{"compound": "Bi1 Cl8 Co2 Rb1", "space_group": "No. 148", "method": "r²SCAN+U+rVV10", "electron DOS mass m_de [mₑ]": 17, "N_C (300 K) [cm^-3]": 1.8e+21, "E(next same-spin CB) − E(lowest CB) [eV]": 0.19, "effective mass of holes [mₑ]": 11, "effective hole mass for density of states calculations [mₑ]": 13, "VB effective density of states at 300 K [cm^-3]": 1.2e+21}
{"compound": "Ca3 Cr2 O12 Ti3", "space_group": "No. 230", "method": "r²SCAN+U", "electron DOS mass m_de [mₑ]": 3.2, "N_C (300 K) [cm^-3]": 1.4e+20, "E(next same-spin CB) − E(lowest CB) [eV]": 0.01, "energy of the opposite-spin conduction band minimum above the CBM [eV]": 0.04, "effective mass of holes [mₑ]": 7.9, "effective hole mass for density of states calculations [mₑ]": 6.8}
{"compound": "Br4 Pu1", "space_group": "No. 15", "method": "r²SCAN+rVV10", "electron DOS mass m_de [mₑ]": 6.2, "N_C (300 K) [cm^-3]": 3.9e+20, "E(next same-spin CB) − E(lowest CB) [eV]": 0.00, "energy of the opposite-spin conduction band minimum above the CBM [eV]": 1.31, "effective mass of holes [mₑ]": 2.9, "effective hole mass for density of states calculations [mₑ]": 3.1}
{"compound": "C16H6S6", "space_group": "No. 15", "method": "r²SCAN+rVV10", "electron DOS mass m_de [mₑ]": 6.7, "N_C (300 K) [cm^-3]": 4.4e+20, "ΔE to next CB [eV]": 0.00, "effective mass of holes [mₑ]": 2.1, "effective hole mass for density of states calculations [mₑ]": 3.3, "VB effective density of states at 300 K [cm^-3]": 1.5e+20}
{"compound": "Ba2 Ir1 O6 Sr1", "space_group": "No. 225", "method": "r2SCAN", "electron DOS mass m_de [mₑ]": 1.3, "N_C (300 K) [cm^-3]": 3.8e+19, "E(next same-spin CB) − E(lowest CB) [eV]": 0.46, "effective mass of holes [mₑ]": 2.7, "effective hole mass for density of states calculations [mₑ]": 3.4, "VB effective density of states at 300 K [cm^-3]": 1.5e+20}
{"compound": "Be1 I4 K1 Rb1", "space_group": "No. 11", "method": "r²SCAN+rVV10", "electron DOS mass m_de [mₑ]": 0.40, "N_C (300 K) [cm^-3]": 6.3e+18, "ΔE to next CB [eV]": 0.27, "effective mass of holes [mₑ]": 1.3, "effective hole mass for density of states calculations [mₑ]": 3.6, "VB effective density of states at 300 K [cm^-3]": 1.7e+20}
{"compound": "Ca3 Lu4 O9", "space_group": "No. 146", "method": "r2SCAN", "electron DOS mass m_de [mₑ]": 0.44, "N_C (300 K) [cm^-3]": 7.2e+18, "ΔE to next CB [eV]": 1.18, "effective mass of holes [mₑ]": 2.5, "effective hole mass for density of states calculations [mₑ]": 4.1, "VB effective density of states at 300 K [cm^-3]": 2.1e+20}
{"compound": "Mg1 Na2 O7 P2", "space_group": "No. 155", "method": "r2SCAN", "electron DOS mass m_de [mₑ]": 0.57, "N_C (300 K) [cm^-3]": 1.1e+19, "ΔE to next CB [eV]": 2.92, "effective mass of holes [mₑ]": 3.4, "effective hole mass for density of states calculations [mₑ]": 12, "VB effective density of states at 300 K [cm^-3]": 1e+21}
{"compound": "Eu2 Fe1 H6", "space_group": "No. 225", "method": "r2SCAN", "electron DOS mass m_de [mₑ]": 2.6, "N_C (300 K) [cm^-3]": 1.1e+20, "E(next same-spin CB) − E(lowest CB) [eV]": 0.46, "energy of the opposite-spin conduction band minimum above the CBM [eV]": 0.24, "effective hole mass for density of states calculations [mₑ]": 45, "VB effective density of states at 300 K [cm^-3]": 7.5e+21}
{"compound": "Ag1 Cl6 K1 Te1", "space_group": "No. 149", "method": "r²SCAN+rVV10", "electron DOS mass m_de [mₑ]": 3.5, "N_C (300 K) [cm^-3]": 1.7e+20, "ΔE to next CB [eV]": 0.10, "effective mass of holes [mₑ]": 8.0, "effective hole mass for density of states calculations [mₑ]": 11, "VB effective density of states at 300 K [cm^-3]": 9.2e+20}
{"compound": "O7 Se2 V1 Zn1", "space_group": "No. 14", "method": "r²SCAN+U", "electron DOS mass m_de [mₑ]": 3.0, "N_C (300 K) [cm^-3]": 1.3e+20, "E(next same-spin CB) − E(lowest CB) [eV]": 0.00, "energy of the opposite-spin conduction band minimum above the CBM [eV]": 0.22, "effective mass of holes [mₑ]": 12, "effective hole mass for density of states calculations [mₑ]": 7.3}
{"compound": "FeTiF6", "space_group": "C2", "method": "r²SCAN+U", "electron DOS mass m_de [mₑ]": 37, "N_C (300 K) [cm^-3]": 5.6e+21, "E(next same-spin CB) − E(lowest CB) [eV]": 0.00, "effective hole mass for density of states calculations [mₑ]": 30, "VB effective density of states at 300 K [cm^-3]": 4.2e+21, "spacing between the uppermost valence band and the next one of like spin [eV]": 0.02}